Calculated properties

Calculations on tetragonal ScMo (P4/nmm, #129) with r2SCAN yield a mean atomic volume of 20 A^3/atom.
With r²SCAN+rVV10, we obtain for cubic Fr2PaBr6 (Fm-3m, #225) a mean atomic volume of 38 A^3/atom.
Calculations on monoclinic In2Ga3Sn (C2/c, #15) with r2SCAN yield a mean atomic volume of 23 A^3/atom.
Calculations on CaHfPt (P4/nmm) with r2SCAN yield a mean atomic volume of 25 A^3/atom.
With r2SCAN, we obtain for rhombohedral Ta2Nb3Mo2 (R-3m, #166) a mean atomic volume of 17 A^3/atom.
Calculations on hexagonal La2Cu3Al (P63/mmc, #194) with r2SCAN yield a mean atomic volume of 19 A^3/atom.
Calculations on orthorhombic NbRuRhPd (Pmmm, #47) with r2SCAN yield a mean atomic volume of 15 A^3/atom.
Calculations on Y2Rh2Ga (Immm) with r2SCAN yield a mean atomic volume of 20 A^3/atom.
With r²SCAN+U+rVV10, we obtain for triclinic Tl3WBr2Cl6 (P-1, #2) a mean atomic volume of 30 A^3/atom.
Calculations on monoclinic CsBaNbO4 (P21/m, #11) with r²SCAN+rVV10 yield a mean atomic volume of 23 A^3/atom.
Calculations on monoclinic CsSrCrS4 (P21/m, #11) with r²SCAN+rVV10 yield a mean atomic volume of 27 A^3/atom.
With r2SCAN, we obtain for hexagonal ScAu2Ga (P63/mmc, #194) a mean atomic volume of 18 A^3/atom.
Calculations on orthorhombic LaTh3S4 (Cmmm, #65) with r2SCAN yield a mean atomic volume of 24 A^3/atom.
With r²SCAN+rVV10, we obtain for monoclinic Hf2ZrSe6 (C2/m, #12) a mean atomic volume of 26 A^3/atom.
Calculations on tetragonal RbTl2NpF8 (I-4m2, #119) with r2SCAN yield a mean atomic volume of 19 A^3/atom.
With r2SCAN, we obtain for Heusler Ru2TaGa (Fm-3m) a mean atomic volume of 15 A^3/atom.
Calculations on monoclinic UO2(H2PO2)2·H2O (P21/c, #14) with r²SCAN+rVV10 yield a mean atomic volume of 12 A^3/atom.
Calculations on Rh5Si2B (Pbam) with r2SCAN yield a mean atomic volume of 13 A^3/atom.
With r²SCAN+U, we obtain for V(CO3)2 (P21/c) a mean atomic volume of 11 A^3/atom.
With r²SCAN+rVV10, we obtain for rhombohedral CaLaPS (R3m, #160) a mean atomic volume of 26 A^3/atom.
Calculations on triclinic C18H15NO4 (P-1, #2) with r²SCAN+rVV10 yield a mean atomic volume of 9 A^3/atom.
With r2SCAN, we obtain for tetragonal Nb3Fe5B2 (P4/mbm, #127) a mean atomic volume of 12 A^3/atom.
Calculations on monoclinic KCoRhCl6 (C2, #5) with r²SCAN+U+rVV10 yield a mean atomic volume of 25 A^3/atom.
Calculations on NaLi(NO3)2 (C2/c) with r2SCAN yield a mean atomic volume of 11 A^3/atom.
With r²SCAN+rVV10, we obtain for orthorhombic LiRaP (Pnma, #62) a mean atomic volume of 27 A^3/atom.
Calculations on rhombohedral LiTi3Nb(PO4)6 (R3, #146) with r2SCAN yield a mean atomic volume of 13 A^3/atom.
With r²SCAN+rVV10, we obtain for tetragonal Cs2AgSnCl6 (I4/mmm, #139) a mean atomic volume of 29 A^3/atom.
With r²SCAN+U, we obtain for monoclinic NpPO4 (P21/c, #14) a mean atomic volume of 13 A^3/atom.
With r²SCAN+rVV10, we obtain for monoclinic Li3ScI6 (C2, #5) a mean atomic volume of 31 A^3/atom.
With r2SCAN, we obtain for tetragonal ScRh2Si2 (I4/mmm, #139) a mean atomic volume of 15 A^3/atom.
Calculations on rhombohedral La2ZnPdO6 (R-3, #148) with r2SCAN yield a mean atomic volume of 12 A^3/atom.
With r2SCAN, we obtain for hexagonal CaPdP (P-6m2, #187) a mean atomic volume of 20 A^3/atom.